Computed values

* LaLuCO (R3m): GGA-PBE (remark: doubtful: the gap is so narrow that the bands may be inverted) electron effective mass 0.48 mₑ
* monoclinic CrO₆W (P2₁): r²SCAN (remark: doubtful) electron effective mass 0.93 mₑ
* orthorhombic Fe₃InIr₄ (Pmmm): r²SCAN magnetic moment per atom 1.65 Bohr magnetons per atom
* BaAgAs (P63/mmc): HSEsol calculated minimum direct band gap 0.524 eV
* Fe2Pt3Ni3 (P-4m2), -1% biaxial strain in the (001) plane: GGA-PBE density of states within about 0.2 eV of the Fermi energy 0.781 states/eV per atom, spin polarisation near the Fermi level -56.90 %, highest spin moment of any atom 3.132 μB
* HfO2, sheet, +2.4% biaxial strain in its plane: PET-MAD-S 1.6 (machine-learned potential) (remark: without LO-TO splitting) maximum zone-center phonon frequency (no LO-TO splitting) 544 cm^-1
* cubic Mn₄O₁₃Sn₄ (F4̄3m): PBE+U magnetic moment per atom 0.48 Bohr magnetons per atom
* epsilon-FeSi (P213), -1% uniaxial strain along [001]: GGA-PBE average volume per atom 10.9 Å3/atom
* trigonal Ba₂S₆TiV (P3̄m1), +0.75% biaxial strain in the (11-20) plane: CHGNet 0.3.0 (machine-learned potential) energy difference ΔE with respect to the unstrained lattice 0.457 meV per atom, average in-plane normal stress (+ tensile, − compressive) 0.434 GPa
* tetragonal HfO₆Sr₂Ti (P4/mmm), at 12 GPa: GGA-PBEsol (remark: doubtful) direction-averaged hole mass mh (harmonic mean) 1.155 mₑ
* AgInTe2 (P-4m2), at 1 GPa: PET-MAD-S 1.6 (machine-learned potential) lowest zone-centre optic mode frequency (negative when imaginary) 29.59 cm^-1
* hexagonal GeSi (P6₃/mmc), at 4.5 GPa: GGA-PBE lattice parameter a 3.696 angstrom, c 5.849 angstrom, density ρ 4.835 g/cc, average nearest-neighbor distance 2.587 angstrom, average nearest-neighbor distance at the 6-coordinate Si site 2.587 angstrom